Calculated properties

r²SCAN predicts that BaZnGe (P63/mmc) has a shear modulus of 33.2 GPa and a tensile modulus of 80 GPa.
r²SCAN gives Au1 Gd1 Si1 (P-6m2, #187) a shear modulus of 50 GPa and a tensile modulus of 128 GPa.